Computed values

We ran PBE on tetragonal ZrNbCN (space group P4/mmm) and found that its mass per unit volume is 7.432 g/cc, its mean distance to the closest neighbouring atom is 2.264 Å, its cell length a is 3.202 Å, its unit-cell edge length c is 4.578 Å and its average Zr-site bond length (6 nearest neighbors) is 2.273 Å.
We ran PBEsol on TaWMo2C4 (space group P-6m2) and found that its mass per unit volume is 10.38 g/cc, its mean distance to the closest neighbouring atom is 2.083 Å, its cell length a is 3.609 Å, its unit-cell edge length c is 8.580 Å and its average C-site bond length (4 nearest neighbors) is 2.097 Å.
We ran rev-vdW-DF2 on AlBAs2 (space group C2/m) and found that its mass per unit volume is 4.225 g/cc, its mean distance to the closest neighbouring atom is 2.104 Å, its cell length a is 12.57 Å, its b-axis length is 3.636 Å, its unit-cell edge length c is 6.537 Å and its β (conventional cell) is 99.25 °.
When orthorhombic Cd5SSe3Te (space group Imm2) is calculated with r²SCAN, the mass per unit volume is 5.431 g/cc, the mean distance to the closest neighbouring atom is 2.650 Å, the cell length a is 4.372 Å, the b-axis length is 4.373 Å, the unit-cell edge length c is 30.66 Å and the average Cd-site bond length (4 nearest neighbors) is 2.672 Å.
When rhombohedral BaLa2FeO6 (space group R-3) is calculated with PBEsol, the mass per unit volume is 6.346 g/cc, the mean distance to the closest neighbouring atom is 2.074 Å, the cell length a is 6.158 Å, the unit-cell edge length c is 13.55 Å and the average Ba-site bond length (6 nearest neighbors) is 2.594 Å.
When orthorhombic MgZn2O3 (space group Cmc21) (Cmc21-type order, 33% pairs of dissimilar atoms) is calculated with PBEsol, the mass per unit volume is 4.738 g/cc, the mean distance to the closest neighbouring atom is 1.970 Å, the cell length a is 3.259 Å, the b-axis length is 16.82 Å and the unit-cell edge length c is 5.194 Å.
We ran PBE on orthorhombic BaSrTi2O6 (space group Amm2) and found that its mass per unit volume is 5.396 g/cc and its mean distance to the closest neighbouring atom is 2.063 Å.
When rhombohedral Ag3Pd3GaSb (space group R3m) is calculated with PBE, the mass per unit volume is 9.998 g/cc, the mean distance to the closest neighbouring atom is 2.730 Å, the cell length a is 4.606 Å, the unit-cell edge length c is 22.63 Å and the Pd-site bond distance averaged over the first neighbor shell is 2.967 Å.
When monoclinic PbCd2S3 (space group Cc) (ordered P1 structure) is calculated with PBEsol, the mass per unit volume is 5.426 g/cc, the mean distance to the closest neighbouring atom is 2.550 Å, the cell length a is 7.322 Å, the b-axis length is 13.58 Å, the unit-cell edge length c is 6.925 Å and the β (conventional cell) is 110.1 °.
We ran PBEsol on NiCuAl4 (space group Cmmm) and found that its mass per unit volume is 4.133 g/cc, its mean distance to the closest neighbouring atom is 2.459 Å, its cell length a is 5.491 Å, its b-axis length is 8.208 Å, its unit-cell edge length c is 4.103 Å and its average Ni-site bond length (10 nearest neighbors) is 2.516 Å.
We ran r²SCAN on trigonal HfSiO4 (space group P-3m1) and found that its mass per unit volume is 3.382 g/cc, its mean distance to the closest neighbouring atom is 1.735 Å, its cell length a is 5.504 Å, its unit-cell edge length c is 10.13 Å and its average Hf-site bond length (4 nearest neighbors) is 1.902 Å. Experimentally, HfSiO4 (hafnon (zircon type), I41/amd) has a density of 6.97 g/cm³.
When hexagonal GaB5N3Sb3 (space group P-6m2) is calculated with rev-vdW-DF2, the mass per unit volume is 4.720 g/cc, the mean distance to the closest neighbouring atom is 1.986 Å, the cell length a is 3.345 Å and the average Sb-site bond length (3 nearest neighbors) is 2.038 Å.
When zinc-blende CdS (space group F-43m) is calculated with PBE, the mass per unit volume is 4.588 g/cc, the mean distance to the closest neighbouring atom is 2.570 Å, the cell length a is 5.936 Å and the min. NN distance for Cd is 2.570 Å. Measurements on CdS (F-43m) find a density of 4.82 g/cm³ (cubic) and a = 5.818 Å (β (cubic)).
We ran PBE on trigonal CrMnP2 (space group P-3m1) and found that its mass per unit volume is 5.654 g/cc, its mean distance to the closest neighbouring atom is 2.314 Å, its cell length a is 3.144 Å, its unit-cell edge length c is 5.793 Å and its average P-site bond length (6 nearest neighbors) is 2.322 Å.
When hexagonal GaZr (space group P-6m2) is calculated with PBE, the mass per unit volume is 6.664 g/cc, the mean distance to the closest neighbouring atom is 2.986 Å, the cell length a is 3.118 Å, the unit-cell edge length c is 4.764 Å and the average Ga-site bond length (12 nearest neighbors) is 3.052 Å.
We ran PBEsol on PbTaSbO6 (space group F-43m) and found that its mass per unit volume is 8.177 g/cc, its mean distance to the closest neighbouring atom is 2.063 Å, its cell length a is 7.896 Å and its average Pb-site bond length (12 nearest neighbors) is 2.791 Å.
We ran PBE on cubic In4AsP3 (space group P-43m) and found that its mass per unit volume is 4.785 g/cc, its mean distance to the closest neighbouring atom is 2.598 Å, its cell length a is 6.015 Å and its average In-site bond length (4 nearest neighbors) is 2.605 Å.
When trigonal VMoSeTe3 (space group P3m1) is calculated with rev-vdW-DF2, the mass per unit volume is 7.038 g/cc, the mean distance to the closest neighbouring atom is 2.654 Å, the cell length a is 3.490 Å, the unit-cell edge length c is 13.62 Å and the average V-site bond length (6 nearest neighbors) is 2.685 Å.
We ran PBEsol on NbSe2F (space group P212121) and found that its mass per unit volume is 4.688 g/cc, its mean distance to the closest neighbouring atom is 2.134 Å, its cell length a is 5.500 Å, its b-axis length is 6.751 Å, its unit-cell edge length c is 10.30 Å and its min. NN distance for Nb is 1.872 Å.
When monoclinic MgZnO2 (space group Cm) (Cm-type order, 44% pairs of dissimilar atoms) is calculated with PBE, the mass per unit volume is 4.115 g/cc, the mean distance to the closest neighbouring atom is 1.990 Å, the cell length a is 11.92 Å, the b-axis length is 3.301 Å, the unit-cell edge length c is 7.719 Å and the β (conventional cell) is 104.0 °.
When Tl2SnGeCl6 (space group Pm) is calculated with r²SCAN, the mass per unit volume is 4.469 g/cc, the mean distance to the closest neighbouring atom is 2.587 Å, the cell length a is 5.770 Å, the b-axis length is 6.984 Å, the unit-cell edge length c is 7.733 Å and the β (conventional cell) is 104.2 °.
When trigonal PtSnWSe6 (space group P3m1) is calculated with rev-vdW-DF2, the mass per unit volume is 7.836 g/cc, the mean distance to the closest neighbouring atom is 2.606 Å, the cell length a is 3.675 Å, the unit-cell edge length c is 17.60 Å and the average Se-site bond length (3 nearest neighbors) is 2.607 Å.
We ran rev-vdW-DF2 on monoclinic Mg2CdSn5Se8 (space group Pm) and found that its mass per unit volume is 5.191 g/cc, its mean distance to the closest neighbouring atom is 2.697 Å, its cell length a is 9.991 Å, its b-axis length is 4.137 Å, its unit-cell edge length c is 11.29 Å and its β (conventional cell) is 108.1 °.
When cubic MnO2 (space group Pa-3) is calculated with PBEsol, the mass per unit volume is 5.666 g/cc, the mean distance to the closest neighbouring atom is 1.909 Å, the cell length a is 4.671 Å and the average O-site bond length (4 nearest neighbors) is 2.055 Å. In the lab, MnO2 (polianite, P42/mnm) shows a density of 5.04 g/cm³.